Computed values

According to r2SCAN+SOC, W3GaAl3Ge2 (space group C2) has a density of states within about 0.4 eV of the Fermi level of 0.327 states/eV per atom.
According to optB86b-vdW, Ca2MgAg4Al3 (space group P-4m2, tetragonal) has a density of states within about 0.4 eV of the Fermi level of 0.489 states/eV per atom.
At the HSEsol level, the Pb_Mo defect in TiNbMo2 (space group P4/mmm, tetragonal) (substitution level 1/16) shows a density of states within about 0.4 eV of the Fermi level of 0.815 states/eV per atom.
At the rVV10 level, MoReS3Te (space group Pmn21) shows a density of states within about 0.4 eV of the Fermi level of 0.620 states/eV per atom, a shear modulus (Hill average) of 27.14 GPa, a Young's modulus (Hill average) of 68.61 GPa and a Poisson's ratio (Hill average) of 0.264.
According to HISS, TiPtPd2 (space group P4/mmm, tetragonal) (remark: doubtful: the average over energy may be far from the value at the Fermi level itself, and can even change the other way) has a density of states within about 0.4 eV of the Fermi level of 0.295 states/eV per atom.
At the DFT (r2SCAN) level, a neutral Al-on-Ga antisite in PtGaAl4 (space group Fddd) (24-atom cell) shows a density of states within about 0.4 eV of the Fermi level of 0.235 states/eV per atom.
At the DFT (PBEsol) level, a neutral Ag interstitial in PtNiAgAl3 (space group P3m1) (24-atom cell) (remark: doubtful: a label or description may not fit the structure that was computed) shows a density of states within about 0.4 eV of the Fermi level of 0.359 states/eV per atom.
At the hybrid DFT (HSE06) level, the neutral V_Si defect (site 1 of 8) in ordered Hf0.5Ti0.5NiSi4 (space group P1, triclinic) (36-atom supercell) (remark: doubtful: a label or description may not fit the structure that was computed) shows a density of states within about 0.4 eV of the Fermi level of 0.280 states/eV per atom.
At the hybrid DFT (HSE06) level, the neutral Se_Sb defect (site 2 of 2) in Sc5Sb4Se (space group Immm, orthorhombic) (30-atom supercell) shows a density of states within about 0.4 eV of the Fermi level of 0.272 states/eV per atom.
According to DFT (r2SCAN), the Sb_Pt defect (site 1 of 2) in D024 TiPt3 (space group P63/mmc, hexagonal) (substitution level 1/24) has a density of states within about 0.4 eV of the Fermi level of 0.594 states/eV per atom.
According to hybrid DFT (HSE06), the Ag_Pt defect in LaPtPdIn (space group P-6m2, hexagonal) (substitution level 1/8) has a density of states within about 0.4 eV of the Fermi level of 0.410 states/eV per atom.
At the optB88-vdW level, α-tin shows a density of states within about 0.4 eV of the Fermi level of 0.105 states/eV per atom.
According to r2SCAN+SOC, K2NbRuO6 (space group Fm-3m) has a density of states within about 0.4 eV of the Fermi level of 0.480 states/eV per atom.
At the DFT (r2SCAN) level, MnGaAl (space group P42/mmc, tetragonal) shows a density of states within about 0.4 eV of the Fermi level of 0.434 states/eV per atom, a spin polarisation near the Fermi level of -17.56 % and a largest spin moment on one atom of 2.366 μB.
According to DFT (PBEsol), 1T-palladium ditelluride has a density of states within about 0.4 eV of the Fermi level of 0.485 states/eV per atom.
At the DFT (r2SCAN) level, Sr2Pt3NiAl4 (space group C222, orthorhombic) shows a density of states within about 0.4 eV of the Fermi level of 0.497 states/eV per atom.
At the r2SCAN-L level, MgIrCuAl (space group F-43m, cubic) (remark: doubtful) shows a density of states within about 0.4 eV of the Fermi level of 0.375 states/eV per atom.
At the DFT (LDA) level, ordered Sn0.4Ge0.2Si0.4 (space group Imm2, orthorhombic) shows a density of states within about 0.4 eV of the Fermi level of 0.084 states/eV per atom.
According to DFT (PBEsol), Fe2Pd8Au (space group C2/m) has a density of states within about 0.4 eV of the Fermi level of 0.875 states/eV per atom, a spin polarisation near the Fermi level of -36.31 %, a shear modulus (Hill average) of 66.83 GPa, a Young's modulus (Hill average) of 179.8 GPa, a largest spin moment on one atom of 3.268 μB and a Poisson's ratio (Hill average) of 0.345.
At the DFT (r2SCAN) level, the neutral V_Sn defect in Hf6RhSn2 (space group P-62m, hexagonal) (27-atom supercell) shows a density of states within about 0.4 eV of the Fermi level of 0.804 states/eV per atom.
According to DFT (LDA), the Au_Ag defect (14-fold site) in La4PdAg3 (space group P4/mmm, tetragonal) (substitution level 1/12) has a density of states within about 0.4 eV of the Fermi level of 1.043 states/eV per atom.
At the hybrid DFT (HSE06) level, a neutral Cu vacancy in Rh2Cu (space group P-3m1) (27-atom cell) shows a density of states within about 0.4 eV of the Fermi level of 0.839 states/eV per atom.
At the DFT (PBEsol) level, Ti4AuSiN2 (space group P-6m2, hexagonal) shows a density of states within about 0.4 eV of the Fermi level of 0.494 states/eV per atom.
At the DFT (LDA) level, CrCo2Zn2 (space group I4/mmm, tetragonal) shows a density of states within about 0.4 eV of the Fermi level of 0.756 states/eV per atom.
According to DFT (PBEsol), the La_Ba defect in BaPt3Cu2 (space group P6/mmm, hexagonal) (substitution level 1/6) has a density of states within about 0.4 eV of the Fermi level of 0.490 states/eV per atom.
At the DFT (r2SCAN) level, TiIn3 (space group I4/mmm, tetragonal) shows a density of states within about 0.4 eV of the Fermi level of 0.499 states/eV per atom.
According to vdW-DF, ZrW13B14 (space group C2) has a density of states within about 0.4 eV of the Fermi level of 0.373 states/eV per atom.
According to DFT (LDA), the neutral C_i defect in Ta6Mo5Co (space group Immm, orthorhombic) (24-atom supercell) has a density of states within about 0.4 eV of the Fermi level of 0.633 states/eV per atom.
At the MVS level, ZrMoSe3Te (space group P3m1, trigonal) shows a density of states within about 0.4 eV of the Fermi level of 0.351 states/eV per atom.
At the DFT (PBEsol) level, Sb substituting for Sn (site 1 of 2) in GdRu4Sn6 (space group I-42m) (8.33% Sb) shows a density of states within about 0.4 eV of the Fermi level of 0.504 states/eV per atom, a spin polarisation near the Fermi level of -3.71 %, a net spin moment of the cell of 14.04 μB and a largest spin moment on one atom of 6.983 μB.
According to hybrid DFT (HSE06), a neutral Ag vacancy (site 2 of 6) in Ag11CuSn3Sb (space group Pmm2) (32-atom cell) has a density of states within about 0.4 eV of the Fermi level of 0.237 states/eV per atom.
At the WC level, ordered Mg1.5Zn1.5La (space group R3m, rhombohedral) shows a density of states within about 0.4 eV of the Fermi level of 0.466 states/eV per atom.